Calculated properties

## BaIrCu(100) surface in C2/m, 15.9 Å thick layer
rVV10 results
workfunction: 2.84 eV

## La<sub>2</sub>Te<sub>3</sub>MoO<sub>12</sub> in Pnma, Sb-on-Te substitution (6-fold site), substituted fraction x = 1/12
PBEsol results
remark: doubtful: differences from other cells or methods may come from unequal k-meshes, smearings or other settings
highest spin moment of any atom: 0.159 μ_B

## ZrNiGe(001) surface in Pnma, 14.6 Å thick layer
r²SCAN results
workfunction: 3.43 eV

## Zn8SeTe7 in Pmm2
PET-OMat-S (machine-learned potential) results
bulk elastic modulus: 44 GPa

## Ca<sub>5</sub>Ir<sub>3</sub>O<sub>12</sub> in P-62m, In-on-Ir substitution, substituted fraction x = 1/6
rev-vdW-DF2 results
DOS within ~0.4 eV of E<sub>F</sub>: 0.585 states/eV per atom

## LiNbWO6 in P-421m, (100) surface, 9.4 Å film
HSE06 results
VBM depth below vacuum: 8.81 eV

## Sc12GaAl3 in P4/mmm
optPBE-vdW results
DOS within ~0.4 eV of E<sub>F</sub>: 1.327 states/eV per atom

## Ga2SSeTe(010) in No. 8, 5.8-Å-thick slab
r2SCAN+D3(BJ)-ATM+SOC results
CBM depth below vacuum: 3.97 eV

## Ag<sub>2</sub>GaS<sub>3</sub> in Cc
HSE06 results
remark: doubtful: it includes the strain energy of another functional's geometry
heat of formation: -0.33 eV atom⁻¹

## silver thioarsenate (Ag<sub>3</sub>AsS<sub>4</sub>) in I-42m
HSE06 results
a-axis length: 5.762 Å
length of lattice vector c: 11.14 Å
mass per unit volume: 4.730 g/cc
mean distance to the closest neighbouring atom: 2.334 Å
shortest interatomic distance d<sub>min</sub>: 2.189 Å

## MnCo<sub>4</sub>Al<sub>5</sub> in P4/mmm
MACE-MPA-0 (machine-learned potential) results
minimum optical phonon frequency ω<sub>min</sub> at the Γ point (imaginary modes negative): 99.02 cm^-1

## Zr<sub>3</sub>Ru<sub>2</sub>Si<sub>4</sub>(010) surface in C2/m, 8.0 Å thick layer
PBEsol results
workfunction: 4.37 eV

## cubic cesium hafnium bromide(111) surface, 12.4 Å thick layer
PBEsol results
VBM depth below vacuum: 6.25 eV

## Ca2Zn3Ga4Si in P-4m2, neutral Ga-on-Zn antisite (4-fold site), 30-atom cell
r²SCAN results
average outward breathing displacement of the defect's nearest neighbours: 0.023 Å
maximum host-atom displacement: 0.056 Å

## Cr2Rh3Pt4 in C2/m, (001) surface, 15.3 Å film
PBEsol results
remark: not the ground state
calculated electronic band gap: 0.00 eV

## Y8GeP3Te4 in R-3m
HSE06 results
DOS within ~0.4 eV of E<sub>F</sub>: 0.274 states/eV per atom

## ordered Hf<sub>5</sub>Zn<sub>2</sub>Al<sub>0.5</sub>Ga<sub>0.5</sub> in Cmmm
r2SCAN+rVV10 results
DOS within ~0.4 eV of E<sub>F</sub>: 0.754 states/eV per atom
alloy formation enthalpy from the I4/mmm parent compounds Hf<sub>5</sub>Zn<sub>2</sub>Al and Hf<sub>5</sub>Zn<sub>2</sub>Ga: 0.546 meV atom⁻¹

## Sc<sub>2</sub>ZnAl<sub>3</sub>(10-10) surface in P6<sub>3</sub>/mmc, 9.2 Å thick layer
r2SCAN+rVV10 results
calculated electronic band gap: 0.00 eV

## Fe<sub>4</sub>Pd<sub>4</sub>Ni(001) surface in I4/mmm, 3.6 Å thick layer
r2SCAN+rVV10 results
magnetic moment per atom: 1.73 Bohr magnetons per atom

## Ag<sub>7</sub>Al(100) surface in I4/mmm, 10.1 Å thick layer
HSE06 results
remark: doubtful: it includes the strain energy of another functional's geometry
surface formation energy: 0.94 J/m²

## Zr<sub>4</sub>VC<sub>2</sub>N<sub>3</sub> in Imm2, neutral Zr-site vacancy (site 3 of 4), 30-atom simulation cell
r²SCAN results
DOS within ~0.4 eV of E<sub>F</sub>: 0.299 states/eV per atom

## ordered Cd<sub>0.5</sub>Zn<sub>0.5</sub>O(100) surface in Pna2<sub>1</sub>, 5.9 Å thick layer
vdW-DF-cx results
CBM depth below vacuum: 4.64 eV

## Zr4Co3RuSi4 in P-1
r2SCAN+rVV10 results
DOS within ~0.4 eV of E<sub>F</sub>: 0.521 states/eV per atom
alloy formation enthalpy from the Cmcm parent compounds ZrCoSi and ZrRuSi: 0.856 meV atom⁻¹

## La<sub>2</sub>Cu<sub>3</sub>Al in P6<sub>3</sub>/mmc
PBEsol results
stiffness matrix element C33: 156.6 GPa
stiffness matrix element C44: 38.02 GPa
VRH Poisson's ratio: 0.282
longitudinal acoustic velocity (polycrystalline average): 4.207 km/s
transverse sound velocity v<sub>t</sub> of the polycrystalline aggregate: 2.318 km/s
θ<sub>D</sub> from the mean sound velocity: 290.2 K

## ZnIn<sub>2</sub> in Fm-3m
PBEsol results
remark: doubtful
DOS within ~0.4 eV of E<sub>F</sub>: 0.317 states/eV per atom

## W<sub>5</sub>Sn in Cmmm
LDA results
DOS within ~0.4 eV of E<sub>F</sub>: 0.715 states/eV per atom

## CaN2Sn in No. 122, carbon-for-nitrogen substitution, 1 in every 16 substituted
SCAN+rVV10 results
net spin magnetization integrated over the cell: 1 μ_B
highest spin moment of any atom: 0.367 μ_B

## ordered PbSe<sub>0.6</sub>Te<sub>0.4</sub>(010) surface in Immm, 12.5 Å thick layer
LDA results
remark: doubtful: it includes the strain energy of another functional's geometry
surface formation energy: 0.25 J/m²

## Sc<sub>2</sub>HfZn<sub>6</sub> in P6/mmm, neutral Zn-site vacancy, supercell size: 27 atoms, reference: pure elements
vdW-DF3-opt2 results
remark: doubtful: it includes the strain energy of another functional's geometry
ΔE<sub>f</sub>: 1.90 eV

## VIr<sub>3</sub> in P6<sub>3</sub>/mmc
HSE06 results
stiffness matrix element C33: 746.7 GPa
stiffness matrix element C44: 174.8 GPa
VRH Poisson's ratio: 0.257
longitudinal acoustic velocity (polycrystalline average): 5.862 km/s
transverse sound velocity v<sub>t</sub> of the polycrystalline aggregate: 3.354 km/s
θ<sub>D</sub> from the mean sound velocity: 465.3 K

## Au<sub>2</sub>CuSn<sub>3</sub> in Cmcm, Pt-on-Au substitution, doped with 25% platinum
PBEsol results
DOS within ~0.4 eV of E<sub>F</sub>: 0.380 states/eV per atom

## Ta<sub>4</sub>NbVN<sub>6</sub> in P-6, neutral Ta-site vacancy (site 1 of 3), 36-atom simulation cell
HSE06 results
DOS within ~0.4 eV of E<sub>F</sub>: 0.188 states/eV per atom